First-principles data

## F at the bcc Mo Σ13 (431)[-111] symmetric tilt boundary, 1 solute atom per 1.01 nm²
r2SCAN results
remark: this method missed its lab check
segregation energy from a substitutional site in bulk Mo (negative if bound) (most stable site): -2.42 eV